Simulation summary

| Crystal | Case | Functional | Remark | Result |
|---|---|---|---|---|
| β-Si3N4(0001) with 6.0 OH and 6.0 NH per nm² | reaction O-[C3H9Si]* + HfCl4 → O-HfCl3* + [C3H9Si]Cl at a full inhibitor layer of (dimethylamino)trimethylsilane (bound by SiMe3(NMe2) + H* → SiC3H9* + C2H7N; 2.0 per nm²), 1.50 nm² cell, gas at 10 Pa | transition-state theory on ωB97M-V//r²SCAN+rVV10 | not checked against measurements; the slab has a lower form; with estimated vibrations | log10(r$_{net}$ / s⁻¹) per site at 150 °C, competing reactions neglected -16.2; log10(r$_{net}$ / s⁻¹) per site at 250 °C, competing reactions neglected -13.3; log10(r$_{net}$ / s⁻¹) per site at 350 °C, competing reactions neglected -11.3 |
| amorphous Al2O3 with 7.2 OH per nm² | reaction O-H* + MoO2Cl2 → O-MoO2Cl* + HCl at a full inhibitor layer of phenol (bound by phenol + OH* → C6H5O* + H2O; 3.6 per nm²), 1.11 nm² cell, gas at 10 Pa | transition-state theory on HSE06-D3(BJ)//r²SCAN+rVV10 | not checked against measurements; an unconfirmed saddle; one patch of a glass that a learned potential made; the separated products may be too high; the slab has a lower form; with estimated vibrations | log10(r$_{net}$ / s⁻¹) per site at 250 °C, competing reactions neglected -4.4; log10(r$_{net}$ / s⁻¹) per site at 400 °C, competing reactions neglected -3.7; log10(r$_{net}$ / s⁻¹) per site at 550 °C, competing reactions neglected -3.2 |
| methylated amorphous SiO2 (a model of SiOCH), with 2.8 Si-CH3 and 1.4 OH per nm² | reaction O-H* + Ru(EtCp)2 → O-Ru(EtCp)* + EtCpH (Ru(EtCp)2 = bis(ethylcyclopentadienyl)ruthenium) at a full inhibitor layer of octylphosphonic acid (bound by OctPO3H2 + OH* → PC8H18O3* + H2O; 0.7 per nm²), 1.45 nm² cell, gas at 10 Pa | transition-state theory on rev-vdW-DF2//r²SCAN+rVV10 | not checked against measurements; one patch of a glass that a learned potential made; the slab may have a lower form; with estimated vibrations | log10(r$_{net}$ / s⁻¹) per site at 150 °C, competing reactions neglected -23.1; log10(r$_{net}$ / s⁻¹) per site at 250 °C, competing reactions neglected -17.9; log10(r$_{net}$ / s⁻¹) per site at 350 °C, competing reactions neglected -14.4 |
| bare (110) face of tungsten | reaction Hf(NMe2)4 → Hf(NMe2)3* + NMe2* (Hf(NMe2)4 = tetrakis(dimethylamido)hafnium) at a full inhibitor layer of butylphosphonic acid (bound by BuPO3H2 → PC4H10O3* + ½ H2; 5.4 per nm²), 1.48 nm² cell, gas at 10 Pa | transition-state theory on optB88-vdW//r²SCAN+rVV10 | not checked against measurements; a structure isn't fully relaxed; a surface atom is drawn up, over an unknown barrier; from a constrained structure, not a true saddle; its electronic state is in doubt; the final products' energy is unknown; the inhibitors move aside, over an unknown barrier; with estimated vibrations | log10(r$_{net}$ / s⁻¹) per site at 150 °C, competing reactions neglected -132.8; log10(r$_{net}$ / s⁻¹) per site at 250 °C, competing reactions neglected -108.8; log10(r$_{net}$ / s⁻¹) per site at 350 °C, competing reactions neglected -92.4 |
| bare (110) face of molybdenum | reaction MoO2Cl2 → MoO2Cl2* (between the inhibitors) at a full inhibitor layer of ethanol (bound by EtOH → C2H5O* + ½ H2; 5.9 per nm²), 1.54 nm² cell, gas at 10 Pa | transition-state theory on optB88-vdW//r²SCAN+rVV10 | not checked against measurements; from a constrained structure, not a true saddle; the adsorbed precursor is ionized, so this holds only at about one per cell; the inhibitors move aside, over an unknown barrier; the top may be a constrained point on the way into the layer; with estimated vibrations | log10(r$_{net}$ / s⁻¹) per site at 250 °C, competing reactions neglected 4.2; log10(r$_{net}$ / s⁻¹) per site at 400 °C, competing reactions neglected 4.1; log10(r$_{net}$ / s⁻¹) per site at 550 °C, competing reactions neglected 1.8 |
| bare Ru(0001) | reaction C6H13S* → C6H13* + S* at a full inhibitor layer of hexanethiol (bound by HexSH → C6H13S* + ½ H2; 5.7 per nm²), 1.57 nm² cell | transition-state theory on r²SCAN+rVV10 | this method missed its lab check on layers' densities and losses; the loss may only thin the layer; the product can fall back, so it assumes a further step that takes 1 s; the products may lie far above their lowest places | log10(r$_{net}$ / s⁻¹) per site at 150 °C, competing reactions neglected -5.3; log10(r$_{net}$ / s⁻¹) per site at 250 °C, competing reactions neglected -4.3; log10(r$_{net}$ / s⁻¹) per site at 350 °C, competing reactions neglected -3.6; log10(r$_{net}$ / s⁻¹) per site at 450 °C, competing reactions neglected -3.1 |
| clean (100) surface of TiN | reaction Ru(dmbd)(CO)3 → RuC9H10O3* (in which its C bonds to the surface's N; Ru(dmbd)(CO)3 = tricarbonyl(2,3-dimethylbutadiene)ruthenium), 1.16 nm² cell, gas at 10 Pa | transition-state theory on optB88-vdW//r²SCAN+rVV10 | r2SCAN+rVV10 missed its lab check on sticking probabilities; the product can fall back, so it assumes a further step that takes 1 s | log10(r$_{net}$ / s⁻¹) per site at 150 °C, competing reactions neglected -4.0; log10(r$_{net}$ / s⁻¹) per site at 250 °C, competing reactions neglected -5.2; log10(r$_{net}$ / s⁻¹) per site at 350 °C, competing reactions neglected -7.0; log10(r$_{net}$ / s⁻¹) per site at 450 °C, competing reactions neglected -8.2 |
| amorphous HfO$_2$ surface with an OH density of 6.7 nm⁻² | reaction O-H* + Hf(NMe2)4 → O-Hf(NMe2)3* + HNMe2 (Hf(NMe2)4 = tetrakis(dimethylamido)hafnium) at a full inhibitor layer of bis(dimethylamino)dimethylsilane (bound by SiMe2(NMe2)2 + H* → SiC4H12N* + C2H7N; 1.7 per nm²), less one molecule per cell,, 1.19 nm² cell, gas at 10 Pa | transition-state theory on optB88-vdW//r²SCAN+rVV10 | not checked against measurements; one patch of a glass that a learned potential made; other bonds change too; with estimated vibrations | log10(r$_{net}$ / s⁻¹) per site at 150 °C, competing reactions neglected 4.1; log10(r$_{net}$ / s⁻¹) per site at 250 °C, competing reactions neglected 4.1; log10(r$_{net}$ / s⁻¹) per site at 350 °C, competing reactions neglected 4.0 |